First-principles data

crystal	symmetry	case	theory	on-site force constant of Ru (softest direction) [eV/Å²]	on-site force constant of Ru (intermediate direction) [eV/Å²]	on-site force constant of Ru (stiffest direction) [eV/Å²]
α-Al2O3	R-3c	Ru on Al's site, charge -1	r²SCAN	34.3	36.0	36.0